First-principles data

When CaAg2Se2 (P-3m1) is calculated with r²SCAN, the volume is 23.2 Å³/atom. We ran GGA-PBEsol on Al$_2$As$_5$BGaIn (Cm, monoclinic) and found that its volume is 21.6 Å³/atom. We ran SevenNet-l3i5 (machine-learned potential) on Br$_2$ClK$_3$ (P-3m1, trigonal) (pressurized to 0.5 GPa) and found that its volume is 34.8 Å³/atom. We ran PET-MAD-S 1.6 (machine-learned potential) on AgAu$_2$CuSc$_2$ (I4/mmm, tetragonal) and found that its volume is 17.7 Å³/atom.